Calculated properties

According to vdW-DF3-opt2, Ag1 Na2 O1 Rb1 S1 (Pmn21) has a calculated VBM–CBM gap of 1.67 eV.
According to DFT-LDA, CaPb2SnTe4 (P2/m) (+2.4% uniaxial strain along [001], other dimensions held) has a calculated VBM–CBM gap of 0.57 eV.
At the HSE level, SnIn4S7 (P-3m1) (on the lattice of SnIn4Se7) shows a calculated VBM–CBM gap of 0.57 eV.
At the HSE level, Al1 In1 N3 Sc1 (P3m1) (ε_[1-100] = -2.25%, uniaxial) shows a calculated VBM–CBM gap of 2.80 eV.
According to GGA-PBEsol, Hf1 O4 Sn1 (C2/c) (+1.5% biaxial (100) strain at constant perpendicular cell length) has a calculated VBM–CBM gap of 2.85 eV.
At the HSE level, 2H-AgAlO2 (ε_[0001] = +1%, uniaxial) shows a calculated VBM–CBM gap of 2.77 eV. In the lab, unstrained AgAlO2 (β, cristobalite type) shows a band gap of 2.95 eV.
According to DD-RSH-CAM, Cl4 Rb3 Tl1 (I4/mmm) (+3% biaxial (100) strain at constant perpendicular cell length) has a calculated VBM–CBM gap of 6.71 eV.
According to HISS, Ge1 Pb3 Se4 (P4/mmm) has a calculated VBM–CBM gap of 0.64 eV.
At the DFT-LDA level, γ-InSe (R3m) (-3% uniaxial deformation along [1-100], cell otherwise fixed) shows a calculated VBM–CBM gap of 0.47 eV. Measurements on unstrained InSe (rhombohedral, R3m) find a band gap of 1.32 eV (indirect).
At the r2SCAN+rVV10 level, Cr1 Mo2 Nb1 O6 (R3) (remark: doubtful) shows a calculated VBM–CBM gap of 0.00 eV.
According to SG4, Al1 Hf2 Si2 (Immm) (+1.6% (010) biaxial strain) has a calculated VBM–CBM gap of 0.00 eV.
At the DFT-LDA level, Al1 O4 P1 (P21) (+2.4% (001) biaxial strain) shows a calculated VBM–CBM gap of 5.60 eV. In the lab, unstrained Al1 O4 P1 (phase not stated) shows an optical gap of 8.1 eV.
At the CAM-B3LYP level, Be2 Cd3 Se1 Te4 (I-4m2) shows a calculated VBM–CBM gap of 4.30 eV.
According to HISS, Cd1 Mg5 Sn2 Zn4 (I4/mmm) has a calculated VBM–CBM gap of 0.00 eV.
At the r²SCAN level, Br6 Ge1 K2 Pb1 (R3) (1.5 GPa) shows a calculated VBM–CBM gap of 2.04 eV.
According to GLLB-SC, Zn2Ge2P3Sb (C2) (-2.4% uniaxial strain along [010]) has a calculated VBM–CBM gap of 1.18 eV.